First-principles data

[r2SCAN+rVV10] glassy As₂Se₃, reaction As-As + H2O → As-OH + H-As of one molecule with one As-As bond, at one 2.48 Å bond picked as typical, with the attacked As bonded to 2 Se and 1 As, and the leaving As to 2 Se and 1 As at angles of 87° and 88° to the bond (remark: this method missed its lab check on reaction energies; a learned potential made the glass): Gibbs free energy of reaction at 25 °C with each gas at 1 bar = 1.33 eV, Gibbs free energy of reaction at 400 °C with each gas at 1 bar = 1.93 eV, Gibbs free energy of reaction at 900 °C with each gas at 1 bar = 2.66 eV
[HISS] O-site N dopant in low-density a-InGaZnO₄ (4.75 g/cc), O site with Ga–O = 1.82 Å and In–O = 2.06, 2.11 Å before defect formation, EF = E_CBM, chemical potentials from ½N₂ and ½O₂ (remark: a learned potential made the glass; not checked against measurements, and a related check on crystals missed; a single hole may be bound too weakly; one site in one model): charged-state formation energy (q = 0) = 4.86 eV
[r2SCAN meta-GGA] an interstitial N2 molecule in amorphous In-Ga oxide (In:Ga = 2:1), at a site beside a void where it rests at charge 0 as an N2 molecule, with N bonded to In at 2.58 Å, and N bonded to no metal, Fermi level at the conduction band minimum, against N2 gas (remark: a learned potential made the glass; not checked against measurements; without dispersion; one site in one model; includes a lasting rearrangement of the glass): charged-state formation energy (q = 0) = 0.83 eV
[LDA on r2SCAN+rVV10 geometries] a free-standing (111) film of 5 cation layers cut from non-polar orthorhombic (Pbcn) ZrO2, indexed on a 5.0 × 5.6 × 5.2 Å cell, with 2 × (O replaced by NH) on each face per 48 Å² cell (remark: not checked against measurements): relative energy of the parent bulk polymorph, referenced to bulk monoclinic P21/c = 198.1 meV per cation
[optB88-vdW//r2SCAN+rVV10] pristine Cu(111), reaction SiMe2(nOct)(NMe2) → C12H28NSi* + H* (by C-H scission; SiMe2(nOct)(NMe2) = (dimethylamino)dimethyl(octyl)silane), 1.48 nm² supercell (remark: r2SCAN+rVV10 missed its lab check on barriers; crowded by its periodic images): activation barrier relative to the adsorbed state = 1.39 eV, saddle-point energy relative to the isolated reactants = -0.28 eV
[HSE06 hybrid DFT] rhombohedral Bi2Te3 (R-3m), F on Te's site, on the 3a site with 6 Bi neighbours at a mean 3.27 Å (remark: this method missed its lab check): highest thermodynamically stable charge state = 1 e, lowest value of q among the stable charge states = -1 e
[scalar-relativistic Hartree-Fock] isolated Xe⁰–Xe⁰ atom pair, lowest-energy spin-unrestricted solution found (remark: unlike r2SCAN's): N↑ − N↓ at 0.6 Å separation = 4, N↑ − N↓ at 0.9 Å separation = 0.00
[rev-vdW-DF2] atomic Cl adsorbed on Si-terminated C49-TiSi2(021) (axes a < c < b) (remark: this method missed its lab check): ΔE_ads (negative for stable adsorption) = -3.77 eV, ΔE_form (ref. HCl(g) and H₂(g)) = -1.50 eV
[r2SCAN meta-GGA] S at a Ni site of the [11̄0] Σ9 (221) symmetric tilt grain boundary in NiAl with the CsCl structure, on a Ni site at a distance of 1.3 Å from the grain boundary plane, 1 solute atom per 0.74 nm² of boundary (remark: not checked against measurements): segregation energy from substitutional solution in the NiAl bulk (negative when the solute is bound) = -1.28 eV
[PBEsol on r2SCAN+rVV10 geometries] a shorted capacitor of polar (Pca21) Hf0.5Zr0.5O2 (001) between Ti-ended TiN(111) electrodes, 8 cation planes thick, ordered alloy, rock-salt TiN strained to fit the film, abrupt single-domain model, polarization counted from cubic fluorite, polarized from bottom to top, with one O vacancy between cation planes 7 and 8 from the bottom, on a site that is fourfold in the bulk, one per 79 Å², neutral cell (remark: not checked against measurements; the film became distorted at an interface): uncorrected E_vac relative to O₂ at 0 K = 5.45 eV
[r2SCAN with HSE06 band edges] rutile (TiO₂), Mo-on-Ti substitution (Mo_{Ti}) (remark: less sure for a partly filled d or f shell; the host's gap is unsure): transition level ε(+2/+1) measured from the VBM = 2.25 eV, transition level ε(+2/+1) measured down from the CBM = 1.12 eV
[rev-vdW-DF2] gaseous GaC4H13N2, the monomer of Ga2(C2H7N2)2(Me)4 (C2H7N2 has SMILES CN(C)[NH-]), from the crystal with space group P-1, 1 formula unit per primitive cell: total dipole moment μ_tot = 0.48 D, lowest harmonic frequency = 30 cm^-1